Simulation summary

non-crystalline SiO2 with 4.1 surface OH groups per square nanometer, reaction O-H* + AlMe2(OiPr) → O-AlMe2* + iPrOH (AlMe2(OiPr) = isopropoxodimethylaluminium), 1.45 nm² supercell, gas pressure 10 Pa by transition-state theory on optB88-vdW//r²SCAN+rVV10 (remark: r2SCAN+rVV10 missed its lab check on sticking probabilities; an upper limit; no saddle was found; one patch of a glass that a learned potential made; the slab has a lower form) => log10 of the net turnover frequency in s⁻¹ at 150 °C, neglecting competing reactions 4.4, log10 of the net turnover frequency in s⁻¹ at 250 °C, neglecting competing reactions 4.3, log10 of the net turnover frequency in s⁻¹ at 350 °C, neglecting competing reactions 4.3, log10 of the net turnover frequency in s⁻¹ at 450 °C, neglecting competing reactions 4.3